Calculated properties

Q: What does DFT-LDA give for the LaCo2Ge (11-20) surface in R-3m (8.1 Å thick)?
A: The surface energy γ is 1.64 J m-2.

Q: What does PW91 give for the Co4HfZrSi4 (010) surface in C2/m (7.5 Å thick) (remark: doubtful: it includes the strain energy of another functional's geometry)?
A: The surface energy γ is 2.68 J m-2.

Q: What does PET-MAD-S 1.6 (machine-learned potential) give for the (010) surface of AgInBi in Imm2 (4.2 Å film)?
A: The surface energy γ is 0.32 J m-2.

Q: What does DFT (PBEsol) give for the Ni3Sn2Sb2 (110) surface in C2/m (11.4 Å thick)?
A: The surface energy γ is 1.05 J m-2.

Task: estimate the PET-MAD-S 1.6 (machine-learned potential) result for the (11-20) surface of Pb2SnS2Te in P3m1 (6.5 Å film).
Answer: surface energy γ 0.46 J m-2

Task: estimate the PET-OMat-S (machine-learned potential) result for the (010) surface of Hg2ZnTe3 in Imm2 (6.9 Å film).
Answer: surface energy γ 0.13 J m-2

Task: estimate the MACE-MPA-0 (machine-learned potential) result for the RuRhCoAl3 (010) surface in Amm2 (8.3 Å thick).
Answer: surface energy γ 2.20 J m-2

Task: estimate the SevenNet-l3i5 (machine-learned potential) result for the NaFeAs (100) surface in P4/nmm (5.9 Å thick).
Answer: surface energy γ 0.62 J m-2